Simulation summary

the study of a defect (r2SCAN+rVV10, against HSE06's band edges) run on tetragonal Ag2 Hg1 Si1 Te4 [I-42m, no. 121], Zr atom occupying an Ag lattice site finished: defect's formation energy in mid-gap, under the growth that favours it = 2.66 eV